Computed values

With DD-r2SCAN, we obtain for the Ta$_{\mathrm{Hf}}$-Lu$_{\mathrm{Hf}}$ associate in m-hafnium dioxide (lowest-energy configuration for each charge state) (remark: not checked against measurements) an Ω$_{rel}$ for q = +1 with E$_{F}$ at the valence-band maximum of 1.1 Å^3 and a relaxation volume (charge state +1, electron reservoir at the CBM) of 2.4 Å^3.
With PBEsol on r2SCAN geometries, we obtain for one impact of a neutral 15 eV Ar atom on bare (0001) surface of β-Si$_{3}$N$_{4}$ in a reconstructed form (incident along the normal, aimed at a point 0.1 Å from the highest Si atom, on a line that passes 0.10 Å from Si 0.6 Å below the top and 1.66 Å from N at the top, slab at 0 K, at the moment of the greatest force on the projectile) (remark: not checked against measurements; one trajectory, not a mean) a P.E. w.r.t. the resting slab and a non-interacting projectile of 8.76 eV.
With transition-state theory with Eckart tunneling on PW6B95-D3(BJ)//ωB97X-D3(BJ), we obtain for the gas-phase protolysis Pt(acac)2 + (CH3)3CNH2 → Pt((CH3)3CNH)(acac) + Hacac (Hacac: acetylacetone (enol), acac: acetylacetonate) (remark: the same calculation in ωB97M-V missed its lab check on rates) a log10 of the high-pressure-limit rate constant (cm³ molecule⁻¹ s⁻¹) at 100 °C of -27.8, a log10 of the high-pressure-limit rate constant (cm³ molecule⁻¹ s⁻¹) at 200 °C of -24.9, a log10 of the high-pressure-limit rate constant (cm³ molecule⁻¹ s⁻¹) at 300 °C of -23.3 and a log10 of the high-pressure-limit rate constant (cm³ molecule⁻¹ s⁻¹) at 400 °C of -22.1.
Calculations on Se/1H-WS$_{2}$ (one Se atom, pristine free-standing monolayer) with transition-state theory on r2SCAN+rVV10 (remark: not checked against measurements; bonds of the sheet break open; new bonds form within the sheet; the atom probably desorbs more easily than it passes; rough, by a factor of ten or more; no tunnelling) yield a common logarithm of the rate per second of passage over the barrier through the sheet, from where it lands, at 25 °C of -116.4, a base-10 logarithm of the rate prefactor in s⁻¹ for passing through the sheet from the landing position, T = 25 °C of 11.6, a common logarithm of the rate per second of passage over the barrier through the sheet, from where it lands, at 400 °C of -45.1 and a base-10 logarithm of the rate prefactor in s⁻¹ for passing through the sheet from the landing position, T = 400 °C of 11.6.
With DD-RSH-CAM, we obtain for the B$_{\mathrm{Sc}}$ defect in monoclinic ScAl$_{7}$N$_{8}$ (space group Cm, monoclinic) (ordered alloy) a FWHM at 300 K of the luminescence from electron capture by a centre of charge +1 of 0.76 eV.
With r2SCAN on HSE06 geometries, we obtain for the Hf$_{\mathrm{Ge}}$-Hf$_{\mathrm{Ge}}$ associate in α-quartz germanium oxide (space group P3$_{1}$21, trigonal) (charge +1, spin 1/2, about C1 symmetry, nucleus: Hf with 5 O at 1.92 to 2.28 Å, part of the defect, 2.13 Å from the atom with the most spin) (remark: a lower, rearranged state exists; the isotropic part lacks core polarization) a Hf-177 isotropic HFCC of -31.8 MHz and a dipolar ¹⁷⁷Hf hyperfine coupling constant T (A∥ = a$_{iso}$ + 2T) of -0.46 MHz.
Calculations on SiMe3(NMe2) adsorbed on Ge(100)-(2×1), with one SH and one H on each dimer, and every SH on the same side of the row (intact molecule, surface coverage 0.78 nm^-2) with r2SCAN+rVV10 (remark: at best metastable, as a reacted form is lower in r2SCAN+rVV10) yield an E$_{def}$(surface) of 0.22 eV, an energy cost of distorting the adsorbate from its free geometry to its adsorbed geometry of 0.05 eV, an interaction energy of the deformed adsorbate and surface of -0.82 eV and an adsorption energy contribution from nonlocal vdW correlation of -0.35 eV.
With rev-vdW-DF2//r2SCAN+rVV10, we obtain for the reaction Mg-O-H* + TiCl4 → Mg-O-TiCl3* + HCl (next cycle's ligand exchange; following O-H* + MgCp2 → O-Mg(C5H5)* + CpH and then O-Mg(C5H5)* + H2O → O-Mg(OH)* + CpH; the grafted Mg is bonded to two O and one OH of the surface) on α-cristobalite SiO2(101) with 4.9 single silanols per nm² (1.63 nm² cell) (remark: r2SCAN+rVV10 missed its lab check on barriers; other bonds change too; the reference surface relaxed to a lower form; the starting fragment isn't quite the equation's) a barrier height ΔE‡ referenced to the adsorbed reactant state of 0.66 eV and an overall ΔE‡ including the desorption step (greatest rise from any state to any that follows it) of 0.75 eV.
Calculations on the aqueous conversion of [Ce(CH3O3S)(H2O)8]²⁺ (tricapped trigonal prismatic, doublet, ligand bound by 1 sulfuryl O) to [Ce(CH3O3S)(H2O)7]²⁺ (square antiprismatic, doublet, ligand bound by 1 sulfuryl O) (balanced by liquid water; ligand, in any protonation state: methanesulfonate) with ωB97M-V/SMD//B3LYP-D4 with no outer waters (remark: not checked against measurements) yield a standard ΔG at 25 °C of -1.9 kJ/mol.
Calculations on a single Zn adatom on Si(100)-(2×1), with one OH and one H on each dimer, and every OH on the same side of the row with DFT (PBEsol) (remark: the same calculation in r2SCAN+rVV10 missed its lab check on metal adatoms; the adatom is only metastable, as it can react with the surface) yield an E$_{b}$ of the adatom relative to the free atom (negative = bound) of -0.406 eV.
With r2SCAN with a full core hole, we obtain for an O atom (neighbours Zn at 1.89 Å (which has 3 O), Zn at 1.94 Å (4 O), Zn at 1.98 Å (4 O), Zn at 2.00 Å (4 O); 3.04 Å from the defect) at an O vacancy (charge +2; the missing O was bonded to 1 In and 3 Zn; nearest metals Zn at 2.4 Å, Zn at 2.5 Å, Zn at 2.7 Å, Zn at 3.1 Å and In at 3.1 Å) in amorphous In-Zn mixed oxide with a molar In-to-Zn ratio of 1:5 (1 eV broadening, energies calibrated against the measured ZnO peak) (remark: such values missed their lab check; a learned potential made the glass; includes a lasting rearrangement of the glass) an E$_{onset}$ (O K-edge, σ = 0.25 Mb) of 531.93 eV, an O K-edge absorption centroid position in the 528–548 eV window of 538.74 eV, an O K-edge NEXAFS peak position (1st of 2) of 533.9 eV and an O K-edge XAS peak position (peak 2 of 2) of 537.7 eV.
Calculations on sphalerite-type BeO with Zn occupying 25% of the cation sublattice (zero external stress, random alloy modelled by one Be$_{36}$Zn$_{12}$O$_{48}$ SQS) with r2SCAN+rVV10 yield an effective coordination number of Be of 3.9, an average length of bonds to Be of 1.665 angstrom, an effective coordination number of Zn of 4.0, an average length of bonds to Zn of 1.918 angstrom, an effective coordination number of O of 3.5 and an average length of bonds to O of 1.688 angstrom.